DFT results

r2SCAN meta-GGA run on ZrRh₃In₂ in Cmmm finished: shortest Rh–In bond length = 2.76 angstrom, shortest Zr–Rh bond length = 2.77 angstrom
r2SCAN+rVV10 run on Cs₂CeGdS₄ in P3̄m1 finished: shortest Gd–S bond length = 2.81 angstrom, shortest Ce–S bond length = 2.86 angstrom, shortest Cs–S bond length = 3.48 angstrom
r2SCAN+rVV10 run on Sr2AlSbTe5 in Cmc21 finished: shortest Al–Te bond length = 2.57 angstrom, shortest Sb–Te bond length = 2.89 angstrom, shortest Sr–Te bond length = 3.33 angstrom
r2SCAN meta-GGA run on Ba₂PdGaAl₆ in R3̄m finished: shortest Pd–Al bond length = 2.47 angstrom, shortest Ga–Al bond length = 2.73 angstrom, shortest Ba–Al bond length = 3.61 angstrom
r2SCAN meta-GGA run on NbGe in P2₁3 finished: shortest Nb–Ge bond length = 2.60 angstrom
r2SCAN meta-GGA run on CsPdRu2O8 in C2/m finished: shortest Ru–O bond length = 1.73 angstrom, shortest Pd–O bond length = 2.00 angstrom, shortest Cs–O bond length = 3.13 angstrom
r2SCAN meta-GGA run on LaWON₂ in P2₁/c finished: shortest W–N bond length = 1.92 angstrom, shortest W–O bond length = 2.11 angstrom, shortest La–O bond length = 2.48 angstrom
r2SCAN meta-GGA run on Zr₃Rh₂IrZn₃ in P6̄2m finished: shortest Ir–Zn bond length = 2.57 angstrom, shortest Rh–Zn bond length = 2.64 angstrom, shortest Zr–Rh bond length = 2.78 angstrom
r2SCAN meta-GGA run on NaCu2H3S2O10 in C2/m finished: shortest H–O bond length = 0.99 angstrom, shortest S–O bond length = 1.45 angstrom, shortest Cu–O bond length = 1.95 angstrom, shortest Na–O bond length = 2.58 angstrom
r2SCAN+rVV10 run on Li₃BaSb₂ in C2/m finished: shortest Li–Sb bond length = 2.74 angstrom, shortest Ba–Sb bond length = 3.58 angstrom
r2SCAN+rVV10 run on Sc₃Bi₂Sb in Immm finished: shortest Sc–Sb bond length = 2.93 angstrom, shortest Sc–Bi bond length = 2.97 angstrom
r2SCAN+rVV10 run on ordered Cd₀.₅Zn₀.₅SnSb₂ in I4̄ finished: shortest Zn–Sb bond length = 2.64 angstrom, shortest Cd–Sb bond length = 2.79 angstrom, shortest Sn–Sb bond length = 2.82 angstrom